DFT results

revTPSS gives HfSnTaSe6 (R3) (remark: doubtful: it includes the strain energy of another functional's geometry) a ΔE_mix vs. R-3 Hf2TaSe6 and R-3 Sn2TaSe6 of 12.94 meV per atom. HSE12s predicts that BaCu2Sb2 (P4/nmm) has an electronic DOS in a window of about ±0.4 eV centered on the Fermi energy of 0.265 states/eV per atom.